* titanium disilicide (Fddd), unsupported (111) film with a thickness of 0.87 nm, made, a < b < c setting, 14 atomic layers, Si-terminated on both faces with the cut 0.28 Å above the next Si layer, ordered O adlayer of 4.4 atoms/nm² on the top face, 300 K, current along [1-10]: PBEsol on rescaled r²SCAN geometries (remark: not checked against measurements; partly reconstructed from the ideal cut) ballistic conductance per unit width 4.38 G₀/nm, ballistic Landauer conductance per cross-sectional area G/A 0.392 ×10¹⁵ S/m², specific ballistic conductance (G/A) divided by its bulk value 0.628, bulk-normalized conductivity (CRTA, same τ as bulk) 0.294
* initially bare MgO(100), with O replaced by 2 F at 2.8 per nm², recoil ejection of MgF4 from the surface, kick along the outward normal to the group MgF4 as a whole with ligands that it shared with its neighbours, which has 4 F-Mg bonds to the surface and whose Mg is outermost, 1.41 nm² cell at 0 K, one trajectory after a recoil of 17.76 eV: r²SCAN molecular dynamics (remark: the fragment may still share charge with the slab where its flight was stopped) maximum atomic displacement in the slab as the MgF4 clears the surface 0.40 Å
* bare WZ ZnO (10-10) surface, etch step CF3I(g) → CF3 (on 1 O) + I (on 2 Zn) (CF3I breaking its C-I bond), A_cell = 1.34 nm²: r²SCAN+rVV10 (remark: charges from the smooth valence density) total Bader charge of the gas-derived atoms at the transition state -0.12 e, sum of the Bader charges of the atoms from the gas phase (products adsorbed) 0.10 e
* monoclinic gallium oxide, calcium on the gallium site next to chlorine on the oxygen site (Ca_Ga–Cl_O), lowest-energy configuration for each charge state: DD-r²SCAN (remark: its two charges lie on unlike sites or axes; not checked against measurements) (2+/+) double donor level above the valence band 1.03 eV, pressure coefficient of the (+2/+1) charge transition level with respect to the valence band edge 21 meV/GPa, linear pressure coefficient of E_CBM − ε(+2/+1) 23 meV/GPa
* tetragonal lead titanate, palladium in an interstitial position (Pd_i): r²SCAN with HSE06 band edges (remark: a lower state may be missing; a charge may not be stable; such peaks were too low in GaN) luminescence band maximum for radiative capture of a hole by the defect with charge +1 1.00 eV
* monoclinic zirconia (P21/c), silver on the zirconium site (Ag_Zr), N↑ − N↓ equivalent to 1 μB at q = -2 and 0 μB at q = -3: HSE06 hybrid DFT (remark: the host also self-traps holes; such energies were too low in their lab check) Eem for hole capture at q = -3 (vertical, if radiative) 1.66 eV, vertical photoionisation energy for hole release from charge state -2 4.03 eV
* aluminum nitride, arsenic on the aluminum site (As_Al), N↑ − N↓ equivalent to 0 μB at q = +2 and 1 μB at q = +1: DD-r²SCAN (remark: one charge is never the lowest (negative U); such values missed their lab check) emission FWHM at 0 K for electron capture in charge state +2 0.60 eV, emission linewidth at 0 K for hole capture by the +1 charge state 0.77 eV
* initially bare Ir(100), after adsorbing 10.2 S per nm², reaction S(g) → S(surface), 1.18 nm² cell: RPBE//r²SCAN+rVV10 (remark: r2SCAN+rVV10 missed its lab check) integral reaction energy at this coverage, averaged from zero coverage -4.19 eV
* GdScO3 with the perovskite structure, film orientation: (111), biaxial strain: 0%, SG: P21/c, axes: pseudocubic, a ≤ b ≤ c: r²SCAN+rVV10 (remark: not checked against measurements; functionals give different space groups) lattice parameter a 3.916 Å, unit-cell edge length b 3.986 Å, c lattice parameter 3.986 Å, cell volume per formula unit 62.20 Å³, mean interoctahedral B–X–B bond angle 141.3 deg, max(abs(α − 90°), abs(β − 90°), abs(γ − 90°)) 1.1 deg
* amorphous SiO2 between TiN(001) electrodes with 1.7 more O per nm², O atom (bonded to 2 Si at 1.61 to 1.66 Å with an angle of 138°; 2.4 Å from the defect's centre; 3.7 Å into the amorphous SiO2 from the electrode's outer plane) at an O vacancy (1.9 Å into the amorphous SiO2 from the electrode's outer plane) in a stack: PBEsol ΔSCF on r²SCAN geometries (remark: atoms' shifts narrowly missed their lab check; one small model of the interface) XPS binding-energy shift of O 1s from the same atom's defect-free value -0.81 eV, O 1s binding-energy shift excluding final-state screening, vs. the same atom with no defect -0.38 eV, final-state relaxation contribution to the O 1s BE shift vs. the same atom with no defect -0.43 eV
* HZO (Pc), lanthanum on the hafnium site next to tungsten on the hafnium site (La_Hf–W_Hf), polar orthorhombic phase, Hf and Zr in alternate (001) planes, charge -2, spin 3/2, about C1 symmetry, nucleus: Zr with 7 O at 2.08 to 2.22 Å, 3.43 Å from the atom with the most spin: HSE06 hybrid DFT net spin within the atom's Voronoi cell 0.009 electrons, local s-channel spin population (PAW-sphere projection) 0.004 electrons, Nd↑ − Nd↓ in the atom's PAW sphere 0.007 electrons
* silicon, substitutional germanium next to substitutional nitrogen (Ge_Si–N_Si), N↑ − N↓ equivalent to 0 μB at q = +1 and 1 μB at q = 0: HSE06 hybrid DFT (remark: the carrier changes its orbital on the way; such barriers missed their lab check, and real ones can be far lower) electron capture barrier from Marcus theory (initial charge state +1) 0.16 eV, hole capture barrier Eb (classical, CCD, initial charge state q = 0) 0.03 eV, non-radiative hole-capture barrier by Marcus theory, starting from charge state 0 0.00 eV
* cubic diamond (carbon), substitutional hafnium (Hf_C), charge -1, spin 1/2, about D2d symmetry, nucleus: Hf with 12 C at 1.92 to 2.60 Å, part of the defect and with the most spin: HSE06 hybrid DFT net spin within the atom's Voronoi cell 0.409 electrons, local s-channel spin population (PAW-sphere projection) 0.003 electrons, spin-up minus spin-down p occupation in the atom's PAW sphere 0.001 electrons, Nd↑ − Nd↓ in the atom's PAW sphere 0.428 electrons
* Ru(0001) (clean surface), C atom (in C7H9; bonded to 3 H and C) of the adsorbed product of the step Ru(EtCp)2 → Ru(EtCp)* + EtCp*, adsorbate coverage of 0.99 per nm²: RPBE ΔSCF on r²SCAN+rVV10 geometries (remark: its lab check passed, but had no case like this; the product may have lower forms) C 1s binding energy (referenced to the Fermi level, calibrated to one measured line) 284.95 eV
* bare Co(0001), C atom (bonded to H, 2 C and Co; one of 5 alike) of intact adsorbed CoCp(CO)2, coverage 1.19 per nm²: PBEsol ΔSCF on r²SCAN+rVV10 geometries (remark: not checked against measurements) core-level C 1s binding-energy shift (relative to C bonded to H, 2 C and Co in gaseous CoCp(CO)2, after adding the adsorbate-free surface's work function) -1.40 eV
* CoCp2 adsorbed on bare β-Si3N4(0001), molecular adsorbate, areal density 0.67 nm⁻²: r²SCAN+rVV10 (remark: partly dissociated, with a bond stretched by over 18%; the surface is metastable, as it has a lower form) shortest Co-Si bond length between adsorbate and surface 2.69 Å, shortest C-Si bond length between adsorbate and surface 1.90 Å, shortest Co-N bond length between adsorbate and surface 1.89 Å, shortest C-N bond length between adsorbate and surface 1.45 Å, largest change in d(Co–C) from the free to the adsorbed molecule 1.850 Å, largest change in d(C–C) from the free to the adsorbed molecule 0.170 Å
* vacant O site near the junction of Si4O5N2 with the (001) surface of Si, 0.8 Å into the amorphous Si4O5N2 from interface 1, total charge 0, reaction: among the atoms of Si-Si + HF, a step that breaks F-H and forms Si-F and Si-H: r²SCAN+rVV10 (remark: one path at one site in one model; a more direct path may be much lower; an end point may not be fully relaxed; may include a change elsewhere in the stack; more than one step, with one saddle converged; not checked against measurements) apparent activation energy relative to the separated neutral site and gas-phase HF 0.25 eV
* gaseous NbCl5(NH3), name: amminepentachloroniobium: G0W0@ωB97X-D3(BJ)//ωB97X-D3(BJ) (remark: not checked against measurements) ionization energy of occupied level 13, counted from the highest, degenerate levels grouped 25.1 eV, ionization energy of occupied level 14, counted from the highest, degenerate levels grouped 29.7 eV
* hydroxylated m-HfO2(001) surface at a bridging OH coverage of 7.6 nm⁻², band of the bend of OH bonded to two Hf (the 3rd highest in wavenumber of 4 such; 2 modes per cell) at the reacting site before the step O-H* + (O)2HfCl2* → (O)3HfCl* + HCl (earlier: HfCl4 binds at O-H and loses Cl as HCl, then the grafted group loses Cl as HCl to another O-H; one surface proton had also moved), 1.1 nm² per periodic cell: r²SCAN+rVV10 participation of the named motion in the band 74 %
* AlCl3/NiAl(100) (Al-terminated): rev-vdW-DF2 d_min(Al_ads-Al_surf) 2.52 Å, minimum adsorbate–surface Cl–Al distance 2.35 Å, maximum Al–Cl bond distance in the adsorbate 2.37 Å
* aqueous-phase [Zr(C3H2O4)2(OH)(H2O)2]−, pentagonal bipyramidal, singlet, ligand bound by 4 carboxyl O; ligand, in any protonation state: malonate: ωB97M-V/SMD//B3LYP-D4 with 12 explicit outer waters net IAO charge on the outer-sphere waters -0.17 e
* the aqueous cleavage of the Hf-O bond of Hf(OH)3-OTi(OH)3 (a cluster model of doped or mixed HfO2) by HF, 3 further explicit waters, etchant at 1 mol/L, an alternative to the lowest path found, a path on which the metal first binds the new group: PBE0-D3(BJ)/SMD//B3LYP-D4 (remark: this method missed its lab check; the metal has fewer neighbors than in many solids, so may react far more easily than its film; the metal may hold too few waters; ωB97M-V's barriers on metals are below measured ones; forms with a further bridge, which can be much lower, were left out) ΔG‡ at 25 °C (maximum rise in G from the reactants or any prior minimum) 84.4 kJ mol⁻¹
* Ge-Ge bond cleavage by HF in the germanium cluster model GeH2(GeH3)-GeH3 in water, 4 extra explicit H2O, [etchant] = 1 M, direct route, no adduct: ωB97M-V/C-PCM//B3LYP-D4 (remark: this method missed its lab check; a structure keeps a stray imaginary mode; ωB97M-V's barriers for Ge and SiGe are far above those from measured etch rates) ΔG‡ at 25 °C (maximum rise in G from the reactants or any prior minimum) 162.6 kJ mol⁻¹, log10(k_Eyring/s⁻¹) per bond at 25 °C with 1 mol/L etchant -15.7
* diffusion of In along the Cu(111)–TaN(0001) coincidence boundary, with N-terminated WC-type TaN, 4:3 coincidence cell, rotation angle 30°, TaN strained by -0.6% and -0.6%: RPBE (remark: the same calculation in r2SCAN missed its lab check; an idealized interface) migration barrier of the In_Cu–V_Cu complex in the [-101] direction 0.60 eV, migration barrier of the In_Cu–V_Cu complex in the [1-21] direction 0.60 eV